{"compound": "Os3RuK2O12", "space_group": "C2, #5", "system": "recoil-free γ-ray resonance absorption by ruthenium-99", "method": "r2SCAN", "isomer shift (IS) at the Ru site relative to Ru metal [mm/s]": -0.10, "Ru Mössbauer quadrupole coupling constant e²qQ [mm/s]": -0.07, "principal component of the electric field gradient at the ruthenium site [×10²¹ V/m²]": -0.90, "EFG asymmetry parameter η at the Ru site": 0.96}
{"compound": "CaAgCrF6", "space_group": "P-31c", "method": "r2SCAN+U", "volume per atom [Å^3/atom]": 14.5}
{"compound": "Mn2Co4GaSn", "space_group": "R-3m", "method": "r2SCAN", "volume dependence of the magnetic moment, ∂ln m/∂ln V": 0.95, "hydrostatic bulk modulus [GPa]": 173}
{"compound": "UTl2Br8", "space_group": "C2/m, #12", "method": "r2SCAN+rVV10", "magnitude of the U spin magnetic moment with spin-orbit coupling [μB]": 1.10}
{"compound": "ScPbO2F", "space_group": "P4mm, #99", "method": "r2SCAN shifted to the HSE06 gap", "optical absorption edge at 1 μm⁻¹ (direct transitions only) [eV]": 3.84, "theoretical optical absorption onset relative to Eg [eV]": 0.20, "optical absorption edge at 10 μm⁻¹ (direct transitions only) [eV]": 4.88, "α_dir(589 nm) [per μm]": 0.00, "ideal PCE at 0.5 μm absorber thickness (direct transitions only) [%]": 0.2}
{"compound": "GaBaPO", "space_group": "P3m1, #156", "method": "r2SCAN", "number of 3p electrons per phosphorus atom in filled states": 4.0, "centre of gravity of the occupied P 3p states with respect to the top of the valence band [eV]": -1.65, "number of 2p electrons per oxygen atom in filled states": 5.2, "centre of gravity of the occupied O 2p states with respect to the top of the valence band [eV]": -2.64}
{"compound": "Cs4GeBr6", "space_group": "R-3c", "method": "r2SCAN+rVV10", "E_form [eV per atom]": -1.67}
{"compound": "GaSc6Sb2", "space_group": "P-62m, #189", "method": "r2SCAN", "DOS(EF) (with SOC) [per eV per atom]": 0.65}
{"compound": "MoSn2KF8", "space_group": "P-1, #2", "method": "r2SCAN+U", "effective density of states in the valence band at 300 K [cm^-3]": 6.1e+19, "splitting between the top valence band and the next same-spin band [eV]": 0.29, "magnitude of the VBM offset between spin channels [eV]": 0.18}
{"compound": "Ni4Ca2Ge3As", "space_group": "P4mm, #99", "method": "r2SCAN", "CIELAB lightness L*": 68, "CIELAB red-green coordinate a*": 4, "yellowness (b*)": -8, "colour coordinate C* (CIELAB)": 9}
{"compound": "C12H16Cu2N8", "space_group": "Fdd2", "method": "r2SCAN+rVV10", "electron mass parallel to the a-axis [m0]": 4.0, "electron effective mass me* along the c direction [m0]": 7.0, "electron effective mass along [010] [m0]": 36}
{"compound": "SnGa3", "space_group": "Cmcm, #63", "method": "r2SCAN", "principal component of the electric field gradient at the tin site [×10²¹ V/m²]": 1.87, "EFG asymmetry parameter η at the Sn site": 0.39}